{"formula": "IrSiSe", "sg": "No. 14", "xc": "r2SCAN meta-GGA", "crystal density [g cm⁻³]": 9.55, "decomposition energy (negative if stable) [meV atom⁻¹]": -30, "cohesive energy [eV atom⁻¹]": 5.42}
{"formula": "UCrC2", "sg": "No. 62", "xc": "r2SCAN meta-GGA", "crystal density [g cm⁻³]": 11.12, "decomposition energy (negative if stable) [meV atom⁻¹]": 15, "cohesive energy [eV atom⁻¹]": 6.25, "density of states at the Fermi level [per eV per atom]": 0.42}